DFT results

Within DFT-r2SCAN, the 180° (010) wall between ferroelectric domains of Pca21 orthorhombic HfO2 (with the tetragonal pattern kept and the polar layers in register, at +1% biaxial strain across the polar axis) (remark: not checked against measurements) is found to have a wall energy of 335.4 mJ/m², a barrier for the whole wall to move one step (with oxygen staying in its cation tetrahedron) of 98.8 mJ/m² and a change in polarization across the wall (with oxygen staying in its cation tetrahedron) of 96.6 μC/cm².